First-principles data

| Compound | Theory | Result |
|---|---|---|
| Mn5Si3-type Y5Si3(10-10)/rhombohedral Ba2BiSbO6(10-14) | r2SCAN+rVV10 | shortest film–substrate distance 2.05 Å; interface dipole -1.34 eV |
| cubic YP(100)/cubic InP(110) | r2SCAN+rVV10 | shortest film–substrate distance 2.72 Å; interface dipole -1.03 eV |
| hexagonal MnAs(10-10)/hexagonal CaP(10-10) | r2SCAN+rVV10 | shortest film–substrate distance 2.41 Å; interface dipole 2.01 eV |
| cubic FeRh(110)/ferroelectric orthorhombic HfO2(110) | r2SCAN+rVV10 | shortest film–substrate distance 1.94 Å; interface dipole 1.48 eV |
| Cmcm TiSi2(010) on P63mc ZnO(10-10) | r2SCAN+rVV10 | shortest film–substrate distance 1.92 Å; interface dipole -0.268 eV |
| Im-3m V(110) on P-3m1 Nd2O2Se(01-11) | r2SCAN+rVV10 | shortest film–substrate distance 2.03 Å; interface dipole 2.20 eV |
| cubic PdCu3(100)/tetragonal BaO2(001) | r2SCAN+rVV10 | shortest film–substrate distance 2.02 Å; interface dipole -0.148 eV |
| P63/mmc Co(0001) on P63mc CdS(0001)B, fit 2 | r2SCAN+rVV10 | shortest film–substrate distance 2.25 Å; interface dipole -0.0840 eV |
| rhombohedral NaNO3(10-11)/trigonal GeO2(10-10) | r2SCAN+rVV10 | shortest film–substrate distance 1.88 Å |
| hexagonal WN(10-12)/spinel Co3O4(100) | r2SCAN+rVV10 | shortest film–substrate distance 1.97 Å; interface dipole -1.16 eV |
| Pm-3m AuZn(110) on C2/m Al2O3(100) | r2SCAN+rVV10 | shortest film–substrate distance 2.34 Å; interface dipole 0.627 eV |
| tetragonal W5Si3(100)/orthorhombic MgSiN2(100), coincidence cell 2 | r2SCAN+rVV10 | shortest film–substrate distance 1.85 Å; interface dipole 0.613 eV |
| hexagonal Cd(0001)/tetragonal BaCu2O2(100) | r2SCAN+rVV10 | shortest film–substrate distance 2.30 Å; interface dipole 0.962 eV |
| bcc Mo(110)/orthorhombic Ag2BaSnSe4(100) | r2SCAN+rVV10 | shortest film–substrate distance 2.55 Å; interface dipole -0.344 eV |
| rhombohedral InF3(0001)/SiO2(101) (I-42d) | r2SCAN+rVV10 | shortest film–substrate distance 1.58 Å |
| Im-3m Nb(110) on P-3m1 MgO2H2(0001), fit 2 | r2SCAN+rVV10 | shortest film–substrate distance 2.30 Å; interface dipole 3.42 eV |
| P63/mmc Tc(0001) on R-3c AlF3(0001) | r2SCAN+rVV10 | shortest film–substrate distance 2.25 Å; interface dipole -2.21 eV |
| hexagonal Nb2GaC(0001)/4H SiC(0001)A | r2SCAN+rVV10 | shortest film–substrate distance 2.32 Å |
| fcc Au(110)/tetragonal AlInAs2(100) [zincblende (110)] | r2SCAN+rVV10 | shortest film–substrate distance 2.46 Å; interface dipole 0.413 eV |
| bcc Li(110)/trigonal ThCu2P2(0001) | r2SCAN+rVV10 | shortest film–substrate distance 2.42 Å; interface dipole -1.18 eV |
| rutile RuO2(101)/orthorhombic BaCO3(100) | r2SCAN+rVV10 | shortest film–substrate distance 2.13 Å; interface dipole 1.36 eV |
| fcc Au(111)/anti-Ruddlesden–Popper Ca4Bi2O(001), coincidence cell 2 | r2SCAN+rVV10 | shortest film–substrate distance 2.81 Å; interface dipole 1.89 eV |
| hexagonal Mo2GaC(0001)/chalcopyrite MgGeP2(110) | r2SCAN+rVV10 | shortest film–substrate distance 2.40 Å; interface dipole 0.406 eV |
| orthorhombic Ti9Se2(010)/orthorhombic BaBr2(100) | r2SCAN+rVV10 | shortest film–substrate distance 2.65 Å; interface dipole 0.421 eV |